DFT results

According to PET-OMAD-S (machine-learned potential), Ta3Nb3W [Cm] has a shear modulus (Hill average) of 32.83 GPa, a Young's modulus (Hill average) of 92.65 GPa, a highest zone-centre vibration of the computed cell of 201.4 cm⁻¹, an energy of mixing from Ta6W and Nb6W in the C2/m structure of 6.572 meV/atom, a Poisson's ratio (Hill average) of 0.411 and a longitudinal speed of sound in a polycrystal of 3.973 km/s.
At the MACE-MPA-0 (machine-learned potential) level, In at the Ga position in Mn3Ga [P2_1/m] (1-in-8 replacement) (remark: doubtful) shows a substitution energy of 1.30 eV.